{"compound": "quaternary Heusler MnCoNiSn", "space_group": "F-43m", "method": "r²SCAN", "remark": "doubtful: it includes the strain energy of another functional's geometry", "enthalpy of formation [eV/atom]": -0.24}